{"compound": "MgHgZn₂Se₄", "space_group": "#115", "system": "(001)-plane biaxial strain: -4.5%, cell clamped out of plane", "method": "PET-OMat-S (machine-learned potential)", "remark": "without LO-TO splitting", "top optical phonon [cm-1]": 348}
{"compound": "Ge₄Si₃C", "space_group": "#156", "method": "PET-OMAD-S (machine-learned potential)", "remark": "without LO-TO splitting", "top optical phonon [cm-1]": 615}